DFT (r2SCAN) predicts that orthorhombic Ru₂LaSrO₆ (space group Pmn2₁) has an average Bader charge of Sr of 1.62 e, an average Bader charge of La of 2.15 e, an average Bader charge of Ru of 1.66 e and an average Bader charge of O of -1.18 e.

r2SCAN+U gives triclinic CaFeVP₄O₁₄ (space group P1) an average Bader charge of Ca of 1.68 e, an average Bader charge of Fe of 1.57 e, an average Bader charge of V of 2.34 e, an average Bader charge of P of 3.88 e and an average Bader charge of O of -1.51 e.

DFT (r2SCAN) gives tetragonal Zn₄MgLa₂Si₃ (space group P-4m2) an average Bader charge of La of 1.42 e, an average Bader charge of Mg of 1.47 e, an average Bader charge of Zn of -0.39 e and an average Bader charge of Si of -0.91 e.

DFT (r2SCAN) predicts that cubic BiZnPt (space group F-43m) has an average Bader charge of Pt of -1.08 e, an average Bader charge of Zn of 0.52 e and an average Bader charge of Bi of 0.56 e.

DFT (r2SCAN) gives monoclinic Ga₂InAu₂ (space group P2₁/m) an average Bader charge of Au of -0.85 e, an average Bader charge of In of 0.73 e and an average Bader charge of Ga of 0.49 e.

DFT (r2SCAN) gives Ca5Au10Cd2 (space group Cmce) an average Bader charge of Ca of 1.44 e, an average Bader charge of Au of -0.80 e and an average Bader charge of Cd of 0.40 e.

DFT (r2SCAN) predicts that rhombohedral Ag₂Pd₆BP (space group R-3) has an average Bader charge of Pd of -0.09 e, an average Bader charge of Ag of 0.17 e, an average Bader charge of B of 0.24 e and an average Bader charge of P of -0.04 e.

r2SCAN+rVV10 predicts that triclinic C₁₃H₂₀BrNO₄ (space group P-1) has an average Bader charge of C of 0.38 e, an average Bader charge of H of 0.07 e, an average Bader charge of O of -1.20 e, an average Bader charge of N of -1.25 e and an average Bader charge of Br of -0.21 e.

r2SCAN+rVV10 predicts that monoclinic Sc₂MgI₆ (space group C2/m) has an average Bader charge of Mg of 1.67 e, an average Bader charge of Sc of 1.48 e and an average Bader charge of I of -0.77 e.

DFT (r2SCAN) predicts that orthorhombic AuPd (space group Pmma) has an average Bader charge of Pd of 0.09 e and an average Bader charge of Au of -0.09 e.

r2SCAN+rVV10 predicts that orthorhombic RhNbS₄ (space group Pmn2₁) has an average Bader charge of Rh of 0.49 e, an average Bader charge of Nb of 1.96 e and an average Bader charge of S of -0.61 e.

DFT (r2SCAN) gives BaLaAu2 (space group P21/m) an average Bader charge of Ba of 1.18 e, an average Bader charge of La of 1.48 e and an average Bader charge of Au of -1.33 e.

r2SCAN+rVV10 gives trigonal PbCaGeBr₆ (space group P-31c) an average Bader charge of Ca of 1.56 e, an average Bader charge of Pb of 1.24 e, an average Bader charge of Ge of 1.03 e and an average Bader charge of Br of -0.64 e.

DFT (r2SCAN) gives Ni3Rh8 (space group C2/m) an average Bader charge of Ni of 0.21 e and an average Bader charge of Rh of -0.08 e.

r2SCAN+rVV10 predicts that cubic ordered Cd₀.₇₅Zn₀.₂₅Te (space group P-43m) has an average Bader charge of Cd of 0.60 e, an average Bader charge of Zn of 0.62 e and an average Bader charge of Te of -0.60 e.

r2SCAN+rVV10 predicts that P15H (space group P-1) has an average Bader charge of P of 0.03 e and an average Bader charge of H of -0.46 e.

r2SCAN+rVV10 gives hexagonal GdCsTeSe (space group P6₃mc) an average Bader charge of Cs of 0.76 e, an average Bader charge of Gd of 1.82 e, an average Bader charge of Te of -1.24 e and an average Bader charge of Se of -1.34 e.

DFT (r2SCAN) gives orthorhombic Sn₂Pt₅La (space group Immm) an average Bader charge of La of 1.72 e, an average Bader charge of Pt of -0.68 e and an average Bader charge of Sn of 0.85 e.

DFT (r2SCAN) predicts that ScCuP2 (space group Fmm2) has an average Bader charge of Sc of 1.66 e, an average Bader charge of Cu of 0.18 e and an average Bader charge of P of -0.92 e.

r2SCAN+U predicts that LiSrNiF6 (space group P-31c) has an average Bader charge of Li of 0.92 e, an average Bader charge of Sr of 1.76 e, an average Bader charge of Ni of 1.90 e and an average Bader charge of F of -0.76 e.

DFT (r2SCAN) predicts that Mg4NiCu2 (space group R-3m) has an average Bader charge of Mg of 1.49 e, an average Bader charge of Ni of -1.65 e and an average Bader charge of Cu of -2.16 e.

DFT (r2SCAN) predicts that CsLiGd2O4 (space group Cmcm) has an average Bader charge of Cs of 0.78 e, an average Bader charge of Li of 0.88 e, an average Bader charge of Gd of 2.07 e and an average Bader charge of O of -1.45 e.

r2SCAN+U+rVV10 gives cubic CrTlCs₂Cl₆ (space group Fm-3m) an average Bader charge of Cs of 0.89 e, an average Bader charge of Tl of 0.78 e, an average Bader charge of Cr of 1.65 e and an average Bader charge of Cl of -0.70 e.

r2SCAN+rVV10 gives orthorhombic K₈As₂Po (space group Immm) an average Bader charge of K of 0.71 e, an average Bader charge of As of -2.07 e and an average Bader charge of Po of -1.54 e.